DFT results

r2SCAN on HSE06 geometries predicts that a vanadium interstitial defect in Si-I (charge +2, spin 3/2, about Td symmetry, nucleus: Si with 4 Si at 2.35 to 2.36 Å, 4.53 Å from the atom with the most spin, mean of 12 alike) has a site spin magnetisation (Voronoi-cell integration) of -0.002 electrons.